{"formula": "wurtzite ZnO", "case": "Re substitutional on Zn, charge +2, spin 3/2, about Cs symmetry, nucleus: Zn with 4 O at 1.92 to 2.09 Å, 3.06 Å from the atom with the most spin, mean of 2 alike", "xc": "DD-PBE0 on HSE06 geometries", "eQV_zz/h (⁶⁷Zn) [MHz]": 30.4, "integrated spin magnetization in the atom's Voronoi volume [electrons]": 0.009}
{"formula": "wurtzite AlN", "sg": "P6₃mc", "case": "Zn substitutional on Al adjacent to a Si substitutional on Al, charge +1, spin 1/2, about C1 symmetry, nucleus: Zn with 4 N at 1.95 to 2.22 Å, part of the defect, 2.22 Å from the atom with the most spin", "xc": "HSE06", "eQV_zz/h (⁶⁷Zn) [MHz]": 51.5, "EFG asymmetry (Vxx − Vyy)/Vzz": 0.24, "integrated spin magnetization in the atom's Voronoi volume [electrons]": 0.047, "s-orbital spin population in the atom's PAW sphere [electrons]": -0.012, "l = 1 component of the spin population in the atom's PAW sphere [electrons]": 0.017, "d-orbital spin population in the atom's PAW sphere [electrons]": 0.043}
{"formula": "monoclinic InGaZnO₄", "sg": "P2/m", "case": "missing Ga atom adjacent to a W substitutional on In, Ga and Zn ordered in rows, charge -1, spin 1/2, on the In site with 6 O at a mean 2.19 Å, about C1 symmetry, nucleus: Zn with 4 O at 1.96 to 2.01 Å, 3.62 Å from the atom with the most spin", "xc": "PBEsol on HSE06 geometries", "remark": "sensitive to the k-mesh", "eQV_zz/h (⁶⁷Zn) [MHz]": 6.47, "integrated spin magnetization in the atom's Voronoi volume [electrons]": 0.002}
{"formula": "beta-Ga2O3", "sg": "C2/m", "case": "Cl on O's site next to Zn on Ga's site, charge +1, spin 1/2, on the Ga site with 4 O at a mean 1.84 Å and the O site with 3 Ga at a mean 1.91 Å, about C1 symmetry, nucleus: Zn with 3 O at 1.84 to 1.93 Å and 1 Cl at 2.31 Å, part of the defect, 1.93 Å from the atom with the most spin", "xc": "r²SCAN on HSE06 geometries", "eQV_zz/h (⁶⁷Zn) [MHz]": 39.7, "integrated spin magnetization in the atom's Voronoi volume [electrons]": 0.004}
{"formula": "hexagonal La₂O₃", "case": "Zn substitutional on La, charge 0, spin 1/2, about Cs symmetry, nucleus: Zn with 4 O at 2.00 to 2.11 Å, part of the defect, 3.33 Å from the atom with the most spin", "xc": "PBEsol on HSE06 geometries", "remark": "a lower, rearranged state exists", "eQV_zz/h (⁶⁷Zn) [MHz]": 23.0, "integrated spin magnetization in the atom's Voronoi volume [electrons]": -0.002}
{"formula": "alpha-Al₂O₃", "sg": "R3̄c", "case": "Zn substitutional on Al adjacent to a C substitutional on Al, charge +3, spin 3/2, about C3 symmetry, nucleus: Zn with 3 O at 1.88 Å, part of the defect, 5.19 Å from the atom with the most spin", "xc": "HSE06", "remark": "a state with opposed spins is lower; the ground state is unsure", "eQV_zz/h (⁶⁷Zn) [MHz]": 46.6, "EFG asymmetry (Vxx − Vyy)/Vzz": 0.00, "integrated spin magnetization in the atom's Voronoi volume [electrons]": 0.000}
{"formula": "tetragonal HfSiO₄", "sg": "I4₁/amd", "case": "Zn substitutional on Hf, charge -1, spin 1/2, about Cs symmetry, nucleus: Zn with 6 O at 2.06 to 2.26 Å, part of the defect, 2.7 Å from the atom with the most spin", "xc": "DD-PBE0 on HSE06 geometries", "remark": "this charge is never the stable one", "eQV_zz/h (⁶⁷Zn) [MHz]": 16.0, "integrated spin magnetization in the atom's Voronoi volume [electrons]": 0.001}
{"formula": "bixbyite In₂O₃", "case": "Zr substitutional on In adjacent to a Zn substitutional on In, charge +1, spin 1/2, on the In site with 6 O at a mean 2.19 Å and the In site with 6 O at a mean 2.19 Å, about C1 symmetry, nucleus: Zn with 5 O at 2.05 to 2.18 Å, part of the defect, 2.67 Å from the atom with the most spin", "xc": "DD-PBE0 on HSE06 geometries", "eQV_zz/h (⁶⁷Zn) [MHz]": -16.4, "integrated spin magnetization in the atom's Voronoi volume [electrons]": 0.001}